Calculated properties

- tetragonal Al5As4Sb in No. 82, uniaxial strain ε = +0.8% along [001]: PET-MAD-S 1.6 (machine-learned potential) mean atomic volume 24.2 Å^3/atom
- orthorhombic GaAl2N3 in No. 44: r2SCAN+rVV10 mean atomic volume 10.7 Å^3/atom
- orthorhombic YSc2InN4 in No. 25, -2% biaxial strain parallel to (010): SevenNet-0 (machine-learned potential) mean atomic volume 12.5 Å^3/atom
- cubic Zr2MoAu in No. 225: r2SCAN-L mean atomic volume 19.3 Å^3/atom